Calculated properties

formula & space group & case & functional & remark & P 2p binding energy shift with respect to the pristine bulk [eV] \\
\hline
zinc blende InP & - & phosphorus-on-indium antisite adjacent to carbon substituting for phosphorus, charge -1, atom: P with 1 C at 1.73 Å, part of the defect & HSE06 ΔSCF on r2SCAN geometries & such values missed their lab check, which had only other elements; one k-point can split like atoms by about 0.3 eV & 1.24 \\
zinc blende GaP & #216 & hydrogen interstitial defect adjacent to magnesium substituting for gallium, charge 0, atom: P with 3 Ga at 2.32 to 2.34 Å and 1 Mg at 2.39 Å, 2.4 Å from the defect & PBEsol ΔSCF on r2SCAN geometries & such values missed their lab check, which had only other elements; one k-point can split like atoms by about 0.3 eV & -0.45 \\